DFT results

[transition-state theory on r2SCAN+rVV10] B/P co-doped amorphous silica (3 B and 2 P per 14 Si, Si28B6P4O75 supercell), reaction Si-O + NH3 → Si-NH2 + H-O of one molecule with one Si-O bond, site selected as typical, Si–O distance 1.61 Å, first shell of 4 O for the attacked Si and 2 Si for the leaving O, Si–O–Si = 150° (remark: not checked against measurements; the glass is a bond-switching model; other bonds change too; may be several orders of magnitude too high; includes the molecule's move from another atom, where it may react more easily; no tunnelling or back reaction): common logarithm of the rate constant in s⁻¹ at T = 25 °C, given a molecule neighboring the bond = -22.2
[r2SCAN] amorphous 5:1:3 indium-gallium-zinc oxide, O atom (bonded to 4 In; to 3 In without the defect; 2.95 Å from the defect) at interstitial H (charge -1; as a hydroxyl; nearest metals In at 2.4 Å, In at 2.6 Å, In at 2.6 Å, Ga at 2.7 Å and In at 3.0 Å) (remark: not checked against measurements; a learned potential made the glass; the structure isn't a minimum in HSE06; it may ionize in a larger cell; metals trap two of the electrons, and in HSE06 such forms are almost never as stable as charge +1; without the cell's charged background, about 0.2 eV higher per unit of positive charge; with the core hole its sign may differ): initial-state contribution to the O 1s binding energy shift from the average over O atoms in the defect-free film = -0.27 eV, defect-induced initial-state shift in the O 1s binding energy of the same atom = -0.01 eV
[HSE06] FeSi-type RuSi, point defect Ni_i: shortest Ni–Si separation, defect charge 0 = 2.02 Å, shortest Ni–Si separation, defect charge -1 = 2.03 Å, shortest Ni–Si separation, defect charge -2 = 2.03 Å
[harmonic transition-state theory on RPBE//rev-vdW-DF2] CH3C(CH)CH* fragmentation step giving CH3CCH* + CH* on an IrAl(110) slab with an Al/Ir mixed termination: log10 of the forward rate constant in s⁻¹ at 200 °C = -3.7, log10 of the forward rate constant in s⁻¹ at 300 °C = -1.0, log10 of the forward rate constant in s⁻¹ at 400 °C = 1.0, log10 k_b (s⁻¹ per site, unit coverages) at 300 °C = 1.2